MgCu2SiTeS3 (Pmn21, orthorhombic)
functional: DFT (PBEsol)
energy relative to the composition-weighted average of MgCu2SiS4 and MgCu2SiTe4 in their Pmn21 forms: 37.82 meV per atom